Relaxed structures from a DFT study of W on Si's site at the Si core of the basal 30° Shockley partial in SiC (P63mc)

They can include metastable forms and reference structures, such as a clean host or a free molecule. Learned potentials proposed many of the starting structures, and made any amorphous part.

The defect in the perfect supercell (C448Si447W, charge +2), relaxed in r2SCAN:
896
Lattice="18.6574 -20.1532 -1.5388 18.6574 20.1532 1.5388 0 0 12.3107" pbc="T T T"
Si 17.76 -17.624 0
C 17.769 -15.739 0
Si 15.989 -15.11 0
Si 21.324 -15.109 0
C 15.992 -13.226 0
C 21.323 -13.226 0
Si 14.214 -12.594 0
Si 19.546 -12.592 0
Si 24.877 -12.593 0
C 14.216 -10.701 0
C 19.546 -10.701 0
C 24.876 -10.701 0
Si 10.664 -10.079 0
Si 15.993 -10.075 0
Si 21.323 -10.075 0
Si 26.652 -10.077 0
C 10.663 -8.19 0
C 15.993 -8.189 0
C 21.322 -8.188 0
C 26.652 -8.189 0
Si 7.115 -7.563 -0.001
Si 12.441 -7.558 0
Si 17.77 -7.556 0
Si 23.099 -7.557 0
Si 28.427 -7.559 0
C 7.111 -5.665 0
C 12.44 -5.663 0
C 17.77 -5.663 0
C 23.099 -5.663 0
C 28.428 -5.664 0
Si 5.343 -5.049 -0.006
Si 10.667 -5.04 0
Si 15.994 -5.039 0
Si 21.322 -5.039 0
Si 26.649 -5.04 0
Si 31.974 -5.043 0
C 5.345 -3.155 -0.003
C 10.664 -3.151 0
C 15.993 -3.151 0
C 21.322 -3.15 0
C 26.651 -3.151 0
C 31.979 -3.152 -0.001
Si 3.6 -2.505 -0.046
Si 8.894 -2.519 -0.001
Si 14.218 -2.52 0
Si 19.546 -2.519 0
Si 24.873 -2.519 0
Si 30.196 -2.519 0
C 3.562 -0.621 -0.005
C 8.887 -0.625 0
C 14.216 -0.625 0
C 19.546 -0.625 0
C 24.875 -0.625 0
C 30.204 -0.625 0
C 35.53 -0.621 -0.003
Si 10.668 0 0
Si 15.994 -0.002 0
Si 21.322 -0.002 0
Si 26.649 -0.001 0
C 18.656 -18.26 1.54
Si 20.438 -17.623 1.544
C 15.103 -15.738 1.539
C 20.434 -15.739 1.539
Si 18.657 -15.109 1.539
C 13.327 -13.227 1.539
C 18.657 -13.226 1.539
C 23.988 -13.226 1.539
Si 16.88 -12.592 1.539
Si 22.212 -12.592 1.539
C 11.551 -10.702 1.539
C 16.881 -10.701 1.539
C 22.211 -10.701 1.539
Si 13.328 -10.077 1.539
Si 18.658 -10.075 1.539
Si 23.988 -10.076 1.539
C 7.998 -8.19 1.539
C 13.328 -8.189 1.539
C 18.658 -8.188 1.539
C 23.987 -8.189 1.539
C 29.317 -8.19 1.539
Si 9.778 -7.56 1.539
Si 15.106 -7.557 1.539
Si 20.434 -7.556 1.539
Si 25.763 -7.558 1.539
C 9.775 -5.664 1.539
C 15.105 -5.663 1.539
C 20.434 -5.663 1.539
C 25.764 -5.663 1.539
C 31.093 -5.664 1.539
Si 8.004 -5.042 1.539
Si 13.33 -5.039 1.539
Si 18.658 -5.038 1.539
Si 23.986 -5.039 1.539
Si 29.312 -5.041 1.539
C 8 -3.152 1.539
C 13.329 -3.151 1.539
C 18.658 -3.15 1.539
C 23.987 -3.151 1.539
C 29.316 -3.151 1.539
Si 6.236 -2.516 1.539
Si 11.555 -2.52 1.539
Si 16.882 -2.519 1.539
Si 22.21 -2.519 1.539
Si 27.535 -2.519 1.539
Si 32.847 -2.517 1.539
C 0.889 -0.577 1.538
C 6.223 -0.624 1.539
C 11.552 -0.625 1.539
C 16.881 -0.625 1.539
C 22.211 -0.625 1.539
C 27.54 -0.625 1.539
C 32.869 -0.625 1.539
Si 2.731 0.03 1.539
Si 8.008 0.002 1.539
Si 13.331 -0.001 1.539
Si 18.658 -0.002 1.539
Si 23.986 -0.001 1.539
Si 29.312 0.001 1.539
Si 34.632 0.013 1.539
C 2.668 1.893 1.539
C 7.998 1.888 1.539
C 13.328 1.887 1.539
C 18.658 1.887 1.539
C 23.988 1.887 1.539
C 29.317 1.888 1.539
C 34.647 1.89 1.539
Si 4.458 2.53 1.539
Si 9.779 2.521 1.539
Si 15.105 2.517 1.539
Si 20.434 2.517 1.539
Si 25.763 2.518 1.539
Si 31.09 2.522 1.539
C 4.443 4.416 1.539
C 9.773 4.414 1.539
C 15.103 4.413 1.539
C 20.434 4.413 1.539
C 25.765 4.413 1.539
C 31.095 4.414 1.539
Si 7.999 5.04 1.539
Si 13.327 5.035 1.539
Si 18.657 5.033 1.539
Si 23.988 5.034 1.539
Si 29.316 5.038 1.539
C 7.996 6.926 1.539
C 13.326 6.925 1.539
C 18.657 6.925 1.539
C 23.989 6.925 1.539
C 29.319 6.926 1.539
Si 11.549 7.556 1.539
Si 16.88 7.551 1.539
Si 22.212 7.551 1.538
Si 27.542 7.556 1.539
C 16.879 9.449 1.539
C 22.212 9.449 1.538
C 11.548 9.451 1.539
C 27.543 9.451 1.539
Si 13.323 10.071 1.539
Si 18.656 10.062 1.538
Si 23.992 10.068 1.538
C 13.324 11.963 1.539
C 18.656 11.96 1.538
C 23.991 11.962 1.537
Si 15.097 12.587 1.538
Si 20.437 12.57 1.534
C 15.101 14.488 1.539
C 20.436 14.481 1.535
Si 18.651 15.042 1.53
C 18.623 16.978 1.482
Si 16.816 17.648 1.527
Si 17.76 -17.622 3.087
C 17.768 -15.737 3.078
Si 15.988 -15.11 3.078
Si 21.325 -15.109 3.079
C 15.992 -13.226 3.078
C 21.323 -13.226 3.077
Si 14.214 -12.593 3.078
Si 19.546 -12.592 3.078
Si 24.877 -12.594 3.078
C 14.216 -10.701 3.078
C 19.546 -10.701 3.078
C 24.876 -10.701 3.078
Si 10.664 -10.079 3.078
Si 15.993 -10.075 3.078
Si 21.323 -10.075 3.078
Si 26.652 -10.077 3.078
C 10.663 -8.189 3.078
C 15.993 -8.188 3.078
C 21.322 -8.188 3.078
C 26.652 -8.189 3.078
Si 7.115 -7.563 3.078
Si 12.441 -7.558 3.078
Si 17.77 -7.556 3.078
Si 23.099 -7.557 3.078
Si 28.427 -7.559 3.078
C 7.111 -5.665 3.078
C 12.44 -5.663 3.078
C 17.77 -5.663 3.078
C 23.099 -5.663 3.078
C 28.428 -5.664 3.078
Si 5.343 -5.049 3.083
Si 10.667 -5.04 3.078
Si 15.994 -5.039 3.078
Si 21.322 -5.039 3.078
Si 26.649 -5.04 3.078
Si 31.974 -5.043 3.078
C 5.344 -3.155 3.08
C 10.664 -3.151 3.078
C 15.993 -3.151 3.078
C 21.322 -3.15 3.078
C 26.651 -3.151 3.078
C 31.979 -3.152 3.079
Si 3.6 -2.505 3.123
Si 8.894 -2.519 3.078
Si 14.218 -2.52 3.078
Si 19.546 -2.519 3.078
Si 24.873 -2.519 3.078
Si 30.196 -2.519 3.078
C 3.562 -0.622 3.082
C 8.887 -0.625 3.078
C 14.216 -0.625 3.078
C 19.546 -0.625 3.078
C 24.875 -0.625 3.078
C 30.204 -0.625 3.078
C 35.53 -0.622 3.081
Si 5.354 0.009 3.081
Si 10.668 0 3.078
Si 15.994 -0.002 3.078
Si 21.322 -0.002 3.078
Si 26.649 -0.001 3.078
Si 31.973 0.004 3.079
Si 37.281 0.03 3.131
C 5.334 1.89 3.078
C 10.663 1.888 3.078
C 15.992 1.887 3.078
C 21.323 1.887 3.078
C 26.653 1.887 3.078
C 31.982 1.888 3.078
Si 7.117 2.524 3.079
Si 12.442 2.519 3.078
Si 17.77 2.517 3.078
Si 23.099 2.517 3.078
Si 28.427 2.52 3.078
Si 33.753 2.526 3.079
C 7.108 4.415 3.078
C 12.438 4.413 3.078
C 17.769 4.413 3.078
C 23.1 4.413 3.078
C 28.43 4.413 3.078
Si 5.334 5.043 3.079
Si 10.663 5.038 3.078
Si 15.992 5.034 3.078
Si 21.323 5.033 3.078
Si 26.652 5.036 3.078
Si 31.98 5.041 3.078
C 10.661 6.926 3.078
C 15.991 6.925 3.078
C 21.323 6.925 3.078
C 26.654 6.925 3.078
Si 19.546 7.55 3.078
Si 8.885 7.558 3.078
Si 14.214 7.553 3.078
Si 24.878 7.553 3.078
Si 30.207 7.558 3.078
C 14.213 9.45 3.078
C 19.546 9.449 3.078
C 8.883 9.452 3.078
C 24.878 9.45 3.078
Si 10.659 10.074 3.078
Si 15.988 10.065 3.078
Si 21.325 10.062 3.078
Si 26.657 10.072 3.078
C 15.988 11.96 3.078
C 21.325 11.96 3.078
Si 12.433 12.592 3.078
Si 17.762 12.57 3.078
Si 23.109 12.576 3.078
C 17.764 14.481 3.078
C 23.11 14.482 3.078
Si 21.337 15.043 3.078
Si 15.977 15.103 3.078
C 15.983 17.001 3.078
C 21.39 16.978 3.077
W 19.546 17.633 3.078
Si 18.649 -20.142 4.629
C 18.657 -18.262 4.618
Si 20.435 -17.625 4.619
C 15.103 -15.738 4.617
C 20.434 -15.738 4.617
Si 18.658 -15.108 4.618
C 13.327 -13.226 4.617
C 18.657 -13.226 4.616
C 23.988 -13.226 4.616
Si 16.88 -12.592 4.617
Si 22.212 -12.592 4.617
C 11.551 -10.701 4.617
C 16.881 -10.701 4.617
C 22.211 -10.701 4.616
Si 13.328 -10.077 4.617
Si 18.657 -10.075 4.617
Si 23.987 -10.076 4.617
C 7.998 -8.19 4.617
C 13.328 -8.189 4.617
C 18.658 -8.188 4.617
C 23.987 -8.189 4.617
C 29.317 -8.19 4.617
Si 9.778 -7.56 4.617
Si 15.106 -7.557 4.617
Si 20.434 -7.556 4.617
Si 25.763 -7.558 4.617
C 9.776 -5.664 4.617
C 15.105 -5.663 4.617
C 20.434 -5.663 4.617
C 25.764 -5.663 4.617
C 31.093 -5.664 4.617
Si 8.004 -5.043 4.618
Si 13.33 -5.039 4.617
Si 18.658 -5.039 4.617
Si 23.986 -5.039 4.617
Si 29.312 -5.041 4.617
C 8.002 -3.152 4.617
C 13.329 -3.151 4.617
C 18.658 -3.15 4.617
C 23.987 -3.151 4.617
C 29.316 -3.151 4.617
Si 6.237 -2.518 4.625
Si 11.555 -2.52 4.617
Si 16.882 -2.519 4.617
Si 22.21 -2.519 4.617
Si 27.535 -2.52 4.617
Si 32.852 -2.518 4.621
C 0.889 -0.622 4.623
C 6.224 -0.625 4.619
C 11.552 -0.625 4.617
C 16.881 -0.625 4.617
C 22.21 -0.625 4.617
C 27.54 -0.625 4.617
C 32.867 -0.625 4.618
Si 2.674 0.014 4.626
Si 8.007 0.002 4.618
Si 13.331 -0.001 4.617
Si 18.658 -0.002 4.617
Si 23.986 -0.001 4.617
Si 29.312 0 4.617
Si 34.632 0.009 4.629
C 2.667 1.89 4.617
C 7.998 1.888 4.617
C 13.328 1.887 4.617
C 18.658 1.887 4.617
C 23.988 1.887 4.617
C 29.317 1.888 4.617
C 34.647 1.89 4.618
Si 4.449 2.526 4.619
Si 9.778 2.52 4.617
Si 15.105 2.517 4.617
Si 20.434 2.517 4.617
Si 25.763 2.518 4.617
Si 31.09 2.522 4.617
C 4.443 4.415 4.617
C 9.773 4.414 4.617
C 15.103 4.413 4.617
C 20.434 4.413 4.617
C 25.765 4.413 4.617
C 31.095 4.414 4.617
Si 7.999 5.04 4.617
Si 13.327 5.035 4.617
Si 18.657 5.033 4.617
Si 23.988 5.034 4.617
Si 29.316 5.038 4.617
C 7.996 6.926 4.617
C 13.326 6.925 4.617
C 18.657 6.925 4.617
C 23.989 6.925 4.617
C 29.319 6.926 4.617
Si 11.549 7.556 4.617
Si 16.88 7.551 4.617
Si 22.212 7.551 4.617
Si 27.542 7.556 4.617
C 16.879 9.449 4.617
C 22.212 9.449 4.617
C 11.548 9.451 4.617
C 27.543 9.451 4.617
Si 13.323 10.071 4.617
Si 18.656 10.062 4.617
Si 23.992 10.068 4.617
C 13.324 11.963 4.617
C 18.656 11.96 4.618
C 23.991 11.962 4.618
Si 15.097 12.587 4.617
Si 20.437 12.57 4.621
C 15.101 14.488 4.617
C 20.436 14.481 4.62
Si 18.651 15.042 4.626
Si 16.816 17.648 4.629
C 18.623 16.978 4.674
Si 17.763 -17.625 6.155
C 17.768 -15.737 6.155
Si 15.99 -15.11 6.155
Si 21.325 -15.11 6.155
C 15.992 -13.226 6.155
C 21.323 -13.226 6.155
Si 14.214 -12.593 6.155
Si 19.546 -12.592 6.155
Si 24.877 -12.594 6.155
C 14.216 -10.701 6.155
C 19.546 -10.7 6.155
C 24.876 -10.701 6.155
Si 10.664 -10.078 6.155
Si 15.993 -10.075 6.155
Si 21.323 -10.075 6.155
Si 26.652 -10.077 6.155
C 10.663 -8.19 6.155
C 15.993 -8.188 6.155
C 21.322 -8.188 6.155
C 26.652 -8.189 6.155
Si 7.113 -7.562 6.156
Si 12.441 -7.558 6.155
Si 17.77 -7.556 6.155
Si 23.099 -7.557 6.155
Si 28.427 -7.559 6.156
C 7.11 -5.664 6.155
C 12.44 -5.663 6.155
C 17.77 -5.663 6.155
C 23.099 -5.663 6.155
C 28.428 -5.664 6.156
Si 5.339 -5.044 6.158
Si 10.667 -5.04 6.156
Si 15.994 -5.039 6.155
Si 21.322 -5.039 6.155
Si 26.649 -5.04 6.156
Si 31.975 -5.043 6.156
C 5.336 -3.152 6.156
C 10.665 -3.151 6.155
C 15.993 -3.151 6.155
C 21.322 -3.15 6.155
C 26.651 -3.151 6.156
C 31.979 -3.153 6.158
Si 3.569 -2.517 6.167
Si 8.894 -2.519 6.157
Si 14.218 -2.52 6.155
Si 19.546 -2.519 6.155
Si 24.873 -2.52 6.155
Si 30.197 -2.519 6.156
C 3.556 -0.625 6.156
C 8.887 -0.625 6.156
C 14.216 -0.625 6.155
C 19.546 -0.625 6.155
C 24.875 -0.625 6.155
C 30.204 -0.625 6.156
C 35.536 -0.624 6.156
Si 5.34 0.005 6.157
Si 10.668 0 6.156
Si 15.994 -0.002 6.155
Si 21.322 -0.002 6.155
Si 26.649 -0.001 6.155
Si 31.974 0.003 6.158
C 5.332 1.888 6.155
C 10.663 1.887 6.155
C 15.992 1.887 6.155
C 21.323 1.887 6.155
C 26.652 1.887 6.155
C 31.982 1.888 6.156
Si 7.114 2.522 6.156
Si 12.441 2.519 6.155
Si 17.77 2.517 6.155
Si 23.099 2.517 6.155
Si 28.426 2.52 6.156
Si 33.753 2.526 6.158
C 7.108 4.414 6.155
C 12.438 4.413 6.155
C 17.769 4.413 6.155
C 23.1 4.413 6.155
C 28.43 4.413 6.155
Si 5.334 5.042 6.156
Si 10.663 5.037 6.156
Si 15.992 5.034 6.155
Si 21.323 5.033 6.155
Si 26.652 5.036 6.155
Si 31.981 5.041 6.156
C 10.661 6.926 6.155
C 15.991 6.925 6.156
C 21.323 6.925 6.155
C 26.654 6.925 6.155
Si 8.884 7.558 6.155
Si 14.214 7.553 6.156
Si 19.546 7.55 6.156
Si 24.878 7.553 6.156
Si 30.207 7.558 6.155
C 19.546 9.449 6.156
C 8.883 9.452 6.155
C 14.214 9.45 6.155
C 24.878 9.45 6.156
Si 10.659 10.074 6.156
Si 15.989 10.067 6.156
Si 21.325 10.065 6.157
Si 26.657 10.072 6.156
C 15.989 11.961 6.156
C 21.325 11.96 6.157
Si 12.433 12.592 6.156
Si 17.763 12.575 6.16
Si 23.105 12.587 6.157
C 17.763 14.482 6.163
C 23.101 14.488 6.155
Si 15.979 15.104 6.158
Si 21.331 15.102 6.164
C 15.982 16.998 6.164
C 21.327 17.002 6.16
Si 19.566 17.648 6.21
Si 18.649 -20.142 7.681
C 18.657 -18.262 7.693
Si 20.435 -17.625 7.691
C 15.103 -15.738 7.694
C 20.434 -15.738 7.694
Si 18.658 -15.108 7.693
C 13.327 -13.226 7.694
C 18.657 -13.226 7.694
C 23.988 -13.226 7.694
Si 16.88 -12.592 7.694
Si 22.212 -12.592 7.694
C 11.551 -10.701 7.694
C 16.881 -10.701 7.694
C 22.211 -10.701 7.694
Si 13.328 -10.077 7.694
Si 18.657 -10.075 7.694
Si 23.987 -10.076 7.694
C 7.998 -8.19 7.694
C 13.328 -8.189 7.694
C 18.658 -8.188 7.694
C 23.987 -8.189 7.694
C 29.317 -8.19 7.694
Si 9.777 -7.56 7.694
Si 15.106 -7.557 7.694
Si 20.434 -7.556 7.694
Si 25.763 -7.558 7.694
C 9.775 -5.664 7.694
C 15.105 -5.663 7.694
C 20.434 -5.663 7.694
C 25.764 -5.663 7.694
C 31.093 -5.665 7.694
Si 8.003 -5.042 7.694
Si 13.33 -5.04 7.694
Si 18.658 -5.039 7.694
Si 23.986 -5.039 7.694
Si 29.312 -5.041 7.694
C 8 -3.152 7.694
C 13.329 -3.151 7.694
C 18.658 -3.151 7.694
C 23.987 -3.151 7.694
C 29.315 -3.152 7.694
Si 6.231 -2.519 7.694
Si 11.556 -2.52 7.694
Si 16.882 -2.52 7.694
Si 22.209 -2.519 7.694
Si 27.535 -2.52 7.694
Si 32.862 -2.519 7.694
C 0.89 -0.625 7.694
C 6.222 -0.625 7.694
C 11.552 -0.625 7.694
C 16.881 -0.625 7.694
C 22.21 -0.625 7.694
C 27.539 -0.625 7.694
C 32.869 -0.625 7.694
Si 2.67 0.007 7.694
Si 8.004 0.001 7.694
Si 13.331 -0.001 7.694
Si 18.658 -0.002 7.694
Si 23.986 -0.001 7.694
Si 29.312 0 7.694
Si 34.639 0.005 7.694
C 2.666 1.889 7.694
C 7.997 1.888 7.694
C 13.328 1.887 7.694
C 18.657 1.887 7.694
C 23.988 1.887 7.694
C 29.317 1.888 7.694
C 34.648 1.889 7.694
Si 4.447 2.525 7.694
Si 9.777 2.52 7.694
Si 15.105 2.517 7.694
Si 20.434 2.517 7.694
Si 25.763 2.518 7.694
Si 31.089 2.522 7.694
C 4.442 4.415 7.694
C 9.773 4.413 7.694
C 15.104 4.413 7.694
C 20.434 4.413 7.694
C 25.765 4.413 7.694
C 31.095 4.414 7.694
Si 7.998 5.04 7.694
Si 13.327 5.035 7.694
Si 18.657 5.033 7.694
Si 23.988 5.035 7.694
Si 29.316 5.038 7.694
C 7.996 6.926 7.694
C 13.326 6.925 7.694
C 18.657 6.925 7.694
C 23.989 6.925 7.694
C 29.319 6.926 7.694
Si 11.549 7.556 7.694
Si 16.88 7.551 7.694
Si 22.212 7.551 7.694
Si 27.542 7.556 7.694
C 16.88 9.45 7.694
C 22.213 9.45 7.695
C 11.548 9.451 7.694
C 27.543 9.451 7.694
Si 13.324 10.071 7.694
Si 18.657 10.065 7.695
Si 23.991 10.07 7.694
C 13.324 11.963 7.694
C 18.658 11.961 7.696
C 23.99 11.963 7.694
Si 15.097 12.588 7.696
Si 20.435 12.585 7.696
C 15.101 14.488 7.695
C 20.434 14.488 7.694
Si 18.658 15.102 7.701
C 18.652 16.998 7.702
Si 16.871 17.637 7.701
Si 17.76 -17.622 9.224
C 17.768 -15.737 9.233
Si 15.988 -15.11 9.233
Si 21.325 -15.109 9.232
C 15.992 -13.226 9.233
C 21.323 -13.226 9.233
Si 14.214 -12.593 9.233
Si 19.546 -12.592 9.233
Si 24.877 -12.594 9.233
C 14.216 -10.701 9.233
C 19.546 -10.701 9.233
C 24.876 -10.701 9.233
Si 10.664 -10.079 9.233
Si 15.993 -10.075 9.233
Si 21.323 -10.075 9.233
Si 26.652 -10.077 9.233
C 10.663 -8.19 9.233
C 15.993 -8.188 9.233
C 21.322 -8.188 9.233
C 26.652 -8.189 9.233
Si 7.113 -7.562 9.233
Si 12.441 -7.558 9.233
Si 17.77 -7.556 9.233
Si 23.099 -7.557 9.233
Si 28.427 -7.559 9.233
C 7.11 -5.664 9.233
C 12.44 -5.663 9.233
C 17.77 -5.663 9.233
C 23.099 -5.663 9.233
C 28.428 -5.664 9.233
Si 5.339 -5.044 9.23
Si 10.667 -5.04 9.233
Si 15.994 -5.039 9.233
Si 21.322 -5.039 9.233
Si 26.649 -5.04 9.233
Si 31.975 -5.043 9.232
C 5.336 -3.152 9.232
C 10.665 -3.151 9.233
C 15.993 -3.151 9.233
C 21.322 -3.15 9.233
C 26.651 -3.151 9.233
C 31.979 -3.153 9.231
Si 3.569 -2.517 9.221
Si 8.894 -2.519 9.231
Si 14.218 -2.52 9.233
Si 19.546 -2.519 9.233
Si 24.873 -2.52 9.233
Si 30.197 -2.519 9.232
C 3.556 -0.625 9.232
C 8.888 -0.625 9.232
C 14.216 -0.625 9.233
C 19.546 -0.625 9.233
C 24.875 -0.625 9.233
C 30.204 -0.625 9.233
C 35.536 -0.624 9.232
Si 5.34 0.005 9.231
Si 10.668 0 9.233
Si 15.994 -0.002 9.233
Si 21.322 -0.002 9.233
Si 26.649 -0.001 9.233
Si 31.974 0.003 9.231
C 5.332 1.888 9.233
C 10.663 1.887 9.233
C 15.992 1.887 9.233
C 21.323 1.887 9.233
C 26.652 1.887 9.233
C 31.982 1.888 9.233
Si 7.114 2.522 9.232
Si 12.441 2.519 9.233
Si 17.77 2.517 9.233
Si 23.099 2.517 9.233
Si 28.426 2.52 9.233
Si 33.753 2.526 9.231
C 7.108 4.414 9.233
C 12.438 4.413 9.233
C 17.769 4.413 9.233
C 23.1 4.413 9.233
C 28.43 4.413 9.233
Si 5.334 5.042 9.232
Si 10.663 5.037 9.233
Si 15.992 5.034 9.233
Si 21.323 5.033 9.233
Si 26.652 5.036 9.233
Si 31.981 5.041 9.233
C 10.661 6.926 9.233
C 15.992 6.925 9.233
C 21.323 6.925 9.233
C 26.654 6.926 9.233
Si 8.884 7.558 9.233
Si 14.214 7.554 9.233
Si 19.546 7.551 9.233
Si 24.878 7.554 9.233
Si 30.207 7.558 9.233
C 19.547 9.449 9.233
C 8.883 9.452 9.233
C 14.214 9.45 9.233
C 24.878 9.451 9.233
Si 10.659 10.074 9.233
Si 15.989 10.069 9.233
Si 21.324 10.068 9.233
Si 26.656 10.073 9.233
C 15.99 11.962 9.233
C 21.324 11.963 9.233
Si 12.433 12.592 9.233
Si 17.765 12.585 9.233
Si 23.103 12.589 9.233
C 17.766 14.487 9.233
C 23.101 14.489 9.233
Si 15.986 15.109 9.233
Si 21.329 15.107 9.233
C 15.989 17 9.233
C 21.324 17.001 9.233
Si 19.552 17.637 9.233
C 18.656 -18.259 10.77
Si 20.438 -17.623 10.766
C 15.103 -15.738 10.772
C 20.434 -15.739 10.772
Si 18.657 -15.109 10.772
C 13.327 -13.227 10.772
C 18.657 -13.226 10.772
C 23.988 -13.226 10.772
Si 16.88 -12.592 10.772
Si 22.212 -12.592 10.772
C 11.551 -10.702 10.772
C 16.881 -10.701 10.772
C 22.211 -10.701 10.772
Si 13.328 -10.077 10.772
Si 18.657 -10.075 10.772
Si 23.988 -10.076 10.772
C 7.998 -8.19 10.771
C 13.328 -8.189 10.772
C 18.658 -8.188 10.772
C 23.987 -8.189 10.772
C 29.317 -8.19 10.772
Si 9.778 -7.56 10.772
Si 15.106 -7.557 10.772
Si 20.434 -7.556 10.772
Si 25.763 -7.558 10.772
C 9.776 -5.664 10.772
C 15.105 -5.663 10.772
C 20.434 -5.663 10.772
C 25.764 -5.663 10.772
C 31.093 -5.664 10.772
Si 8.004 -5.043 10.77
Si 13.33 -5.039 10.772
Si 18.658 -5.038 10.772
Si 23.986 -5.039 10.772
Si 29.312 -5.041 10.772
C 8.002 -3.152 10.771
C 13.329 -3.151 10.772
C 18.658 -3.15 10.772
C 23.987 -3.151 10.772
C 29.316 -3.151 10.772
Si 6.237 -2.518 10.762
Si 11.555 -2.52 10.772
Si 16.882 -2.519 10.772
Si 22.21 -2.519 10.772
Si 27.535 -2.52 10.772
Si 32.852 -2.518 10.768
C 0.889 -0.621 10.765
C 6.224 -0.625 10.769
C 11.552 -0.625 10.772
C 16.881 -0.625 10.772
C 22.21 -0.625 10.772
C 27.54 -0.625 10.772
C 32.867 -0.625 10.771
Si 2.674 0.014 10.762
Si 8.007 0.002 10.77
Si 13.331 -0.001 10.772
Si 18.658 -0.002 10.772
Si 23.986 -0.001 10.772
Si 29.312 0 10.771
Si 34.632 0.009 10.759
C 2.667 1.89 10.771
C 7.998 1.888 10.771
C 13.328 1.887 10.772
C 18.658 1.887 10.772
C 23.988 1.887 10.772
C 29.317 1.888 10.772
C 34.647 1.89 10.771
Si 4.449 2.526 10.769
Si 9.778 2.52 10.771
Si 15.105 2.517 10.772
Si 20.434 2.517 10.772
Si 25.763 2.518 10.772
Si 31.09 2.522 10.771
C 4.443 4.415 10.772
C 9.773 4.414 10.772
C 15.103 4.413 10.772
C 20.434 4.413 10.772
C 25.765 4.413 10.772
C 31.095 4.414 10.772
Si 7.999 5.04 10.771
Si 13.327 5.035 10.772
Si 18.657 5.033 10.772
Si 23.988 5.035 10.772
Si 29.316 5.038 10.772
C 7.996 6.926 10.772
C 13.326 6.925 10.772
C 18.657 6.925 10.772
C 23.989 6.925 10.772
C 29.319 6.926 10.772
Si 11.549 7.556 10.772
Si 16.88 7.551 10.772
Si 22.212 7.551 10.771
Si 27.542 7.556 10.772
C 16.88 9.45 10.772
C 22.213 9.45 10.771
C 11.548 9.451 10.772
C 27.543 9.451 10.772
Si 13.324 10.071 10.772
Si 18.657 10.065 10.771
Si 23.991 10.07 10.771
C 13.324 11.963 10.772
C 18.658 11.961 10.77
C 23.99 11.963 10.771
Si 15.097 12.588 10.77
Si 20.435 12.585 10.77
C 15.101 14.488 10.771
C 20.434 14.488 10.771
Si 18.658 15.103 10.765
C 18.652 16.998 10.764
Si 16.871 17.637 10.765
Si 5.354 0.009 12.307
Si 31.973 0.004 12.309
Si 37.281 0.031 12.257
C 5.334 1.89 12.31
C 10.663 1.888 12.311
C 15.992 1.887 12.311
C 21.323 1.887 12.311
C 26.653 1.887 12.311
C 31.982 1.888 12.311
Si 7.117 2.524 12.31
Si 12.442 2.519 12.311
Si 17.77 2.517 12.311
Si 23.099 2.517 12.311
Si 28.427 2.52 12.311
Si 33.753 2.526 12.309
C 7.108 4.415 12.311
C 12.438 4.413 12.311
C 17.769 4.413 12.311
C 23.1 4.413 12.311
C 28.43 4.413 12.311
Si 5.334 5.043 12.309
Si 10.663 5.038 12.311
Si 15.992 5.034 12.311
Si 21.323 5.033 12.311
Si 26.652 5.036 12.311
Si 31.98 5.041 12.311
C 10.661 6.926 12.311
C 15.991 6.925 12.311
C 21.323 6.925 12.31
C 26.654 6.925 12.311
Si 8.885 7.558 12.311
Si 14.214 7.553 12.311
Si 19.546 7.55 12.31
Si 24.878 7.553 12.31
Si 30.207 7.558 12.311
C 19.546 9.449 12.31
C 8.883 9.452 12.311
C 14.214 9.45 12.311
C 24.878 9.45 12.31
Si 10.659 10.074 12.311
Si 15.989 10.067 12.31
Si 21.325 10.065 12.309
Si 26.657 10.072 12.31
C 15.989 11.961 12.31
C 21.325 11.96 12.308
Si 12.433 12.592 12.31
Si 17.763 12.575 12.306
Si 23.105 12.587 12.309
C 17.763 14.482 12.303
C 23.101 14.488 12.31
Si 15.979 15.104 12.308
Si 21.331 15.102 12.302
C 15.982 16.998 12.303
C 21.327 17.002 12.306
Si 19.566 17.648 12.255
